DFT results

* monoclinic hafnium dioxide (space group P21/c), complex of Hf-site Nb and Hf-site Ba (NbHf–BaHf), charge 0, spin 1/2, about C1 symmetry, nucleus: Hf with 7 O at 1.97 to 2.46 Å, 2.26 Å from the atom with the most spin: DD-PBE0 on HSE06 geometries (remark: this charge is never the stable one) net spin on the atom (in its Voronoi cell) -0.013 electrons
* 4H-carborundum, complex of Si-site vanadium and C-site Cl, 4H polytype, charge -1, spin 3/2, on the hexagonal site of C and the hexagonal site of Si, about Cs symmetry, nucleus: V with 3 C at 1.99 to 2.00 Å and 1 Cl at 2.34 Å, part of the defect and with the most spin: HSE06 hybrid DFT net spin on the atom (in its Voronoi cell) 2.364 electrons, net s spin on the atom (in its PAW sphere) 0.040 electrons, net p spin on the atom (in its PAW sphere) 0.023 electrons, net d spin on the atom (in its PAW sphere) 2.170 electrons